Simulation summary

We ran DFT-r2SCAN on the (110) face of NaSrAs (sodium strontium arsenide) (No. 216) (10.1 Å film) and found that its ionization energy is 3.6 eV.

When Ti3Fe5RuSi3 (titanium iron ruthenium silicide) (No. 44) is calculated with DFT-HSE06, the lattice constant a is 4.020 Å, the lattice constant b is 12.06 Å, the lattice constant c is 5.691 Å, the density is 7.322 g/cm³, the mean distance to the nearest neighbour is 2.427 Å and the mean distance from Si to its 14 nearest neighbours is 2.626 Å.

When C (No. 166) is calculated with r²SCAN+rVV10, the lattice constant a is 2.455 Å and the lattice constant c is 20.50 Å.

When an Ag dopant on a Rh site (AgRh) (site 1 of 2) in Rh2CoAl4 intermetallic (No. 123) (1 in 8) is calculated with DFT (LDA), the substitution energy is 2.4 eV.

We ran DFT-HSE06 on Sc6P3As2Sb (No. 12) and found that its density of states within about 0.4 eV of the Fermi level is 0.102 states/eV per atom.

We ran DFT-PBEsol on Ba3PbCa4Te8 (barium lead calcium telluride) (No. 139) and found that its volume is 36 Å³/atom.

When the (10-10) face of BaTiBi3 intermetallic (No. 194) (6.5 Å film) is calculated with DFT-HSE06, the work function is 3.8 eV.

When CsH2I (No. 59) is calculated with PBEsol+D3(BJ) (remark: doubtful), the hole mass (harmonic mean over directions) is 1.290 m_e.

When Pt8Sb (platinum antimonide) (No. 139) is calculated with DFT-r2SCAN, the density of states within about 0.4 eV of the Fermi level is 0.911 states/eV per atom.

We ran DFT-HSE06 on the (100) face of NiAlNO (No. 129) (3.5 Å film) (remark: doubtful: it includes the strain energy of another functional's geometry) and found that its surface energy is 0.7 J/m2.

When the (100) face of AgIn4 intermetallic (No. 87) (10.3 Å film) is calculated with DFT-HSE06 (remark: doubtful: it includes the strain energy of another functional's geometry), the surface energy is 0.4 J/m2.

We ran DFT-PBEsol on a vanadium dopant on a Pb site (site 1 of 2) in NaIrPb2O6 (sodium iridium lead oxide) (No. 146) (1 in 6) and found that its substitution energy is -3.5 eV.

We ran DFT-r2SCAN on CsKMg2SbAs (No. 44) and found that its hole mass (harmonic mean over directions) is 0.592 m_e, its shear modulus (Hill average) is 12.33 GPa, its Young's modulus (Hill average) is 30.43 GPa, its energy of mixing from CsKMg2Sb2 and CsKMg2As2 in the P4mm structure is 9.356 meV/atom, its Poisson's ratio (Hill average) is 0.234 and its longitudinal speed of sound in a polycrystal is 3.163 km/s.

We ran DFT-r2SCAN on As substituting for P in a sheet of NaAlP2Se6 (7.14% As) and found that its electron affinity is 4.1 eV.

When a neutral Al antisite on the Sn site (AlSn) in La9AlSn2 intermetallic (No. 123) (24-atom cell, from the pure elements) is calculated with DFT-PBEsol, the formation energy is 1.3 eV.

When the (11-20) face of Ti2CoAl intermetallic (No. 160) (7.1 Å film) is calculated with DFT-r2SCAN (remark: doubtful), the net magnetic moment is 0.4 μB/atom.

We ran DFT-HSE06 on a Se dopant on a Ga site (SeGa) in beta-GaN (1 in 16) and found that its lattice constant a is 4.532 Å, its mean distance from the doped site to its 4 nearest neighbours is 2.192 Å and its change in volume per atom is 2.292 %.

When a Zr dopant on a Hf site (ZrHf) (site 1 of 2) in Hf2InC (hafnium indium carbide) (No. 160) (1 in 14) is calculated with DFT-PBEsol, the density of states within about 0.4 eV of the Fermi level is 0.314 states/eV per atom.

When the (010) face of Sn2STe (No. 26) (13.8 Å film) is calculated with HISS (remark: doubtful: it includes the strain energy of another functional's geometry), the surface energy is 0.3 J/m2.

When the (110) surface of TiNiZnIn (F-43m) (4.4 Å film) is calculated with MVS, the work function is 4.4 eV.

We ran DFT-PBEsol on a neutral Ag antisite on the Si site (AgSi) in SrAgSi (strontium silver silicide) (No. 194) (24-atom cell) and found that its density of states within about 0.4 eV of the Fermi level is 0.589 states/eV per atom.

We ran DFT-HSE06 on La2O (P4/mmm) and found that its density of states within about 0.2 eV of the Fermi level is 0.798 states/eV per atom and its mean Fermi velocity is 4.711 10⁵ m/s.

We ran DFT-PBEsol on a neutral vanadium vacancy (Vac_{V}) in V2SnO6 (vanadium tin oxide) (No. 162) (27-atom cell, from the pure elements) (remark: doubtful) and found that its formation energy is 4.1 eV.

When BaFeRhAs2 (I-4m2) is calculated with DFT-PBEsol, the lowest optical phonon at the zone centre (negative if imaginary) is 87.65 cm⁻¹.

When Ag4CuPd5 intermetallic (No. 38) is calculated with DFT-r2SCAN, the mean distance from Pd to its 12 nearest neighbours is 2.795 Å.

When a neutral Hg vacancy (VHg) (site 2 of 4) in CdHg4Zn3S8 (cadmium mercury zinc sulfide) (No. 156) (48-atom cell) is calculated with DFT-PBEsol (remark: doubtful: the moment doesn't fit the electron count, so bands are partly filled on this k-mesh), the net spin moment of the cell is 0.653 μB and the largest spin moment on one atom is 0.091 μB.

We ran TASK on a neutral Sn vacancy (VSn) (2-fold site) in CaFeSn3 intermetallic (No. 107) (25-atom cell) and found that its density of states within about 0.4 eV of the Fermi level is 0.520 states/eV per atom, its spin polarisation near the Fermi level is -41.52 %, its net spin moment of the cell is 12.85 μB and its largest spin moment on one atom is 3.063 μB.

When ZrSnS2Te2 (No. 164) is calculated with r²SCAN+D3(BJ), the lattice constant a is 3.863 Å and the lattice constant c is 12.83 Å.

We ran N12-SX on a Rh dopant on a Sn site (RhSn) in L12 Pd3Sn (No. 221) (1 in 8) (remark: doubtful) and found that its net spin moment of the cell is 0.013 μB and its largest spin moment on one atom is 0.004 μB.

We ran HISS on a sheet of H3CdSI3 (P1) (2 layers) (remark: doubtful) and found that its electron affinity is 2.7 eV.

We ran MACE-MPA-0 (machine-learned potential) on the (100) surface of CaBiO2I (I4mm) (8.0 Å film) and found that its surface energy is 0.4 J/m2.

When a neutral F vacancy (VF) (site 1 of 3) in Mn3ZnF8 (manganese zinc fluoride) (No. 21) (36-atom cell) is calculated with HLE17 (remark: not the ground state), the net spin moment of the cell is 45.99 μB and the largest spin moment on one atom is 4.745 μB.